| crystal | space group | system | measured | functional | remark | E_vac − E_CBM [eV] |
|---|---|---|---|---|---|---|
| In2CS | R3m | (11-20) surface, film thickness 7.7 Å | - | GGA-PBE | - | 4.37 |
| GeSb2Se4 | R3m | sheet, 1 layer | - | HSE06 hybrid DFT | doubtful | 4.68 |
| MgBe3O4 | P3m1 | (11-20) surface, 7.2 Å film | - | DFT-LDA | - | 2.38 |
| InGa5As6 | P31m | (10-10) surface, film thickness 12.1 Å | - | HSE06@PBE | - | 3.63 |
| Pb3S2Se | P-3m1 | (11-20) surface, film thickness 8.4 Å | - | BLYP | - | 3.12 |
| LaCuO2 | - | slab cut parallel to the (11-20) plane, thickness of about 8 Å, with substitution of the outermost La by Y | - | GGA-PBE | - | 2.13 |
| rutile (titania) | - | (110) surface, film thickness 6.4 Å | TiO2 (rutile, P42/mnm): electron affinity 3.9 eV (approximate) | GGA-PBE | - | 4.99 |
| ordered Hf0.75Zr0.25S2 | C2/m | two-dimensional structure, 1-layer-thick film | - | vdW-DF-cx | - | 5.22 |
| Na2CoFeF6 | C2/m | (110) surface, film thickness 8.9 Å | - | GGA-PBE | - | 4.21 |
| AlCu2InO4 | P-3m1 | (11-20) surface, 6.2 Å film | - | HSE06 hybrid DFT | - | 3.77 |
| MoSeTe | - | two-dimensional structure | - | GGA-PBEsol | doubtful | 4.15 |
| W2MoS4Se2 | - | two-dimensional structure | - | HSE03 | - | 3.94 |
| LiBeAs | P4/nmm | (100) surface, 11.2 Å film | - | GGA-PBEsol | - | 3.01 |
| HgZnO2 | P3m1 | (11-20) surface, 6.8 Å film | - | r²SCAN+D4 | - | 4.82 |
| Sb2S3 | C2/m | sheet, 2 layers | - | PBE+D3(BJ) | - | 4.79 |
| Li2GeO3 | Cmc21 | (100) surface, 4.8 Å film | - | GGA-PBE | - | 2.50 |